CdNp₂F₁₁ (space group Ibam) by r2SCAN+U → mean net atomic charge of Cd from Bader analysis 1.61 e, mean net atomic charge of Np from Bader analysis 2.99 e, mean net atomic charge of F from Bader analysis -0.69 e
Tl₂Pu₂Br₇ (space group Cmmm) by r2SCAN+U → mean net atomic charge of Tl from Bader analysis 0.72 e, mean net atomic charge of Pu from Bader analysis 1.77 e, mean net atomic charge of Br from Bader analysis -0.71 e
La₄CoSn (space group C2/m) by r²SCAN → mean net atomic charge of La from Bader analysis 0.82 e, mean net atomic charge of Co from Bader analysis -1.39 e, mean net atomic charge of Sn from Bader analysis -1.90 e
CsLa(CO3)2 (space group C2/c) by r²SCAN → mean net atomic charge of Cs from Bader analysis 0.90 e, mean net atomic charge of La from Bader analysis 2.32 e, mean net atomic charge of C from Bader analysis 2.35 e, mean net atomic charge of O from Bader analysis -1.32 e
BaRh5P2 (space group Immm) by r²SCAN → mean net atomic charge of Ba from Bader analysis 1.24 e, mean net atomic charge of Rh from Bader analysis -0.21 e, mean net atomic charge of P from Bader analysis -0.10 e
Cr₂Te₃ (space group P3̄1c) by r²SCAN → mean net atomic charge of Cr from Bader analysis 0.99 e, mean net atomic charge of Te from Bader analysis -0.66 e
Sr₂₂Nb₁₀O₄₇ (space group P1) by r²SCAN → mean net atomic charge of Sr from Bader analysis 1.61 e, mean net atomic charge of Nb from Bader analysis 2.73 e, mean net atomic charge of O from Bader analysis -1.34 e
KAg3S2 (space group Fd-3m) by r²SCAN → mean net atomic charge of K from Bader analysis 0.81 e, mean net atomic charge of Ag from Bader analysis 0.30 e, mean net atomic charge of S from Bader analysis -0.86 e
VWSi₄ (space group C2/m) by r²SCAN → mean net atomic charge of V from Bader analysis 0.89 e, mean net atomic charge of W from Bader analysis 0.10 e, mean net atomic charge of Si from Bader analysis -0.25 e
CsCdIBr₂ (space group P2₁/m) by r2SCAN+rVV10 → mean net atomic charge of Cs from Bader analysis 0.83 e, mean net atomic charge of Cd from Bader analysis 0.97 e, mean net atomic charge of I from Bader analysis -0.56 e, mean net atomic charge of Br from Bader analysis -0.62 e
Ce₈VS₁₇ (space group C2/m) by r²SCAN → mean net atomic charge of Ce from Bader analysis 1.97 e, mean net atomic charge of V from Bader analysis 1.57 e, mean net atomic charge of S from Bader analysis -1.02 e
Mo₃N₂ (space group R3̄m) by r²SCAN → mean net atomic charge of Mo from Bader analysis 0.95 e, mean net atomic charge of N from Bader analysis -1.43 e
Rb2KYBr6 (space group P21/c) by r2SCAN+rVV10 → mean net atomic charge of Rb from Bader analysis 0.86 e, mean net atomic charge of K from Bader analysis 0.84 e, mean net atomic charge of Y from Bader analysis 2.10 e, mean net atomic charge of Br from Bader analysis -0.78 e
Ba₅Nb₃O₃F₂₀ (space group P6₃/m) by r²SCAN → mean net atomic charge of Ba from Bader analysis 1.76 e, mean net atomic charge of Nb from Bader analysis 3.00 e, mean net atomic charge of O from Bader analysis -1.06 e, mean net atomic charge of F from Bader analysis -0.73 e
Zr₂GeTe (space group R3m) by r²SCAN → mean net atomic charge of Zr from Bader analysis 1.49 e, mean net atomic charge of Ge from Bader analysis -1.78 e, mean net atomic charge of Te from Bader analysis -1.21 e
Ba₃Ga(BO₃)₃ (space group R3̄) by r²SCAN → mean net atomic charge of Ba from Bader analysis 1.62 e, mean net atomic charge of Ga from Bader analysis 2.05 e, mean net atomic charge of B from Bader analysis 2.39 e, mean net atomic charge of O from Bader analysis -1.56 e